Simulation summary

ωB97M-V//ωB97X-D3(BJ) gives gas-phase cleavage of the parent ion SiH₃(NH₂)⁺ into the fragment ion SiH₂(NH₂)⁺ and atomic H (remark: not checked against measurements) a dissociation energy at 0 K of 0.96 eV.
ωB97X-D3(BJ) gives the gas-phase silylation Rh(acac)(cod) + SiH4 → Rh(SiH3)(cod) + Hacac (Hacac: acetylacetone (enol), acac: acetylacetonate, cod: 1,5-cyclooctadiene) a Rh-Si distance (new bond in the first product) of 2.33 Å, a Rh-Si Mayer bond order (new bond in the first product) of 0.93, a Hirshfeld charge on the Rh in the first product of 0.24 e, a H-O distance (new bond in the second product) of 1.01 Å and a H-O Mayer bond order (new bond in the second product) of 0.86.
HSE06 on r2SCAN geometries gives an O atom (bonded to 1 In, 2 Ga and 1 Zn; 2.82 Å from the defect) at an O vacancy (charge +2; the missing O was bonded to 2 In, 1 Ga and 1 Zn; nearest metals In at 2.3 Å, Zn at 2.4 Å, In at 2.4 Å, Ga at 2.7 Å and Zn at 3.2 Å) in amorphous InGaZnO4 (cooled at 3 K/ps) (remark: such values missed their lab check; a learned potential made the glass) a quadrupole coupling C_Q of ¹⁷O of -3.65 MHz.
HSE06-D3(BJ)//r2SCAN+rVV10 predicts that the reaction SiCl2(g) + H* → SiHCl2* (insertion in a surface bond) at a surface Si atom on H-saturated 4H-SiC(0001) (0.98 nm² cell) (remark: not checked against measurements) has an activation barrier (from the adsorbed state) of 0.67 eV, a transition-state energy (relative to the separated reactants) of 0.15 eV, a reverse barrier of 1.71 eV and an overall barrier (largest rise from any state to a later one) of 0.67 eV.
r2SCAN with spin–orbit coupling predicts that cubic LiRuIn₂ (#225) (remark: not checked against measurements) has an electron-phonon coupling constant λ of 0.351, a transport electron-phonon coupling constant λ_tr of 0.367 and a logarithmic average phonon energy ω_log of 11.8 meV.
r2SCAN+rVV10 gives a free-standing (100) film of 6 cation layers cut from polar orthorhombic (Pca21) ZrO2 (polar axis c, with 1 NH3 taken up on each face per 26 Å² cell) (remark: not checked against measurements) a surface stress along the cell's 5.06 Å edge (positive if tensile) of -1.38 N/m, a surface stress perpendicular to the cell's 5.06 Å edge (positive if tensile) of -1.12 N/m and a magnitude of the shear surface stress along the cell's 5.06 Å edge of 1.60 N/m.
optB88-vdW//r2SCAN+rVV10 gives the reaction Et2S → C4H9S* + H* (by C-H scission; Et2S = diethyl sulfide) on bare Ru(0001) (1.01 nm² cell) (remark: not checked against measurements) a reaction energy (from the separated reactants to the adsorbed products, with the surface annealed) of -2.25 eV.
transition-state theory on rev-vdW-DF2//r2SCAN+rVV10 predicts that the reaction MeSO3H → CH3O3S* + H* (by C-H scission; MeSO3H = methanesulfonic acid) on pristine W(110) (1.13 nm² cell, gas at 10 Pa) (remark: this method missed its lab check on sticking probabilities; a lower path may exist; a lower, reacted state exists; with estimated vibrations) has a log10 of the rate constant of the reaction from the adsorbed state in s⁻¹ (250 °C) of 6.8.
DFT-r2SCAN gives the C_N-B_Si associate in β-Si₃N₄ (charge 0, on the N site with 3 Si at 1.73 Å) a Bader charge of N (one atom 1.9 Å from the defect's centre) of -2.26 e, a Bader charge of N (one atom 2.0 Å from the defect's centre) of -2.26 e, a Bader charge of N (one atom 2.2 Å from the defect's centre) of -2.24 e, a Bader charge of N (one atom 2.3 Å from the defect's centre) of -1.94 e, a Bader charge of Si (mean over 2 atoms 2.4 Å from the defect's centre) of 3.00 e and a Bader charge of Si (one atom 2.6 Å from the defect's centre) of 3.06 e.
harmonic transition-state theory on r2SCAN+rVV10//rev-vdW-DF2 gives the reaction CO* → C* + O* on Al-terminated θ-CuAl2(001) precovered with 10.9 O per nm² (1.46 nm² cell) (remark: the same calculation in rev-vdW-DF2 missed its lab check on clean surfaces' barriers; the layer has a lower arrangement that the search missed; the saddle has no imaginary mode on a rigid slab; the surface itself rearranges; the layer rearranges into a higher form than its reference, and a lower one may exist; may include a further rebuilding of the surface; any barrier to entering the layer is left out; the saddle is mainly another motion than the bond's breaking) a log10 of the reaction probability per collision from the gas (300 °C, if the layer doesn't block it) of 0.0.
RPBE on rescaled rev-vdW-DF2 geometries gives Ti in place of one Si atom 2.7 Å below the Si-terminated hexagonal MoSi2(10-11) surface (remark: the same calculation in rev-vdW-DF2 missed its lab check on pure metals) a substitution energy (Ti taken from solid Ti, Si returned to solid Si) of 0.26 eV and a segregation energy (from the like site 4.5 Å deep, negative if this site is favored) of -0.31 eV.
DFT-r2SCAN gives Au on Si's site next to Sb on Si's site in diamond cubic Si (Fd-3m) (net spin 2 μB at charge 0 and 1 μB at charge -1) (remark: the spin is unsure; such values missed their lab check) an emission width at 0 K (hole capture at charge -1) of 0.09 eV.
ωB97M-V//ωB97X-D3(BJ) predicts that gaseous BaH (name: barium monohydride) has a Ba 6s share of the extra electron's orbital in the relaxed anion of 77 %, a H 1s share of the extra electron's orbital in the relaxed anion of 7 %, a share of the extra electron's orbital in the relaxed anion that lies outside the free atoms' occupied shells of 16 % and a root-mean-square radius of the extra electron's orbital in the relaxed anion of 3.4 Å.
PBEsol on r2SCAN+rVV10 geometries gives a SrVO₃/t-KNbO₃ (P4mm)/SrVO₃ (001) junction with VO₂-terminated electrodes at zero bias (short circuit) (17 cation planes thick, ending in KO, cubic perovskite SrVO3 strained to fit the film, abrupt single-domain model) (remark: not checked against measurements; sensitive to the k-mesh; sensitive to spin; carriers spilled into the film in r2SCAN+rVV10, so barriers and fields reflect a pinned band edge, not the interface) an out-of-plane electric field in the film (negative if it opposes the polarization) of -0.6 MV/cm.
DFT-r2SCAN gives the 180° polarization domain wall on the (010) plane of orthorhombic Hf₀.₅Zr₀.₅O₂ (space group No. 29, Pca2_1) (with the tetragonal pattern reversed and the polar layers in register, which is locally Pbca, cations ordered in planes that alternate along c) (remark: not checked against measurements) a wall energy of -19.2 mJ/m², a barrier for the whole wall to move one step (with oxygen crossing the cation plane) of 217.1 mJ/m² and a change in polarization across the wall (with oxygen crossing the cation plane) of 137.3 μC/cm².
r2SCAN+rVV10 predicts that a free-standing HfO₂ slab (parent phase: monoclinic P21/c, orientation: (111), cation layers: 8) (with 4 H2O taken up on each face per 49 Å² cell) (remark: not checked against measurements) has a surface stress along the cell's 7.26 Å edge (positive if tensile) of 1.29 N/m, a surface stress perpendicular to the cell's 7.26 Å edge (positive if tensile) of -0.54 N/m and a magnitude of the shear surface stress along the cell's 7.26 Å edge of 0.32 N/m.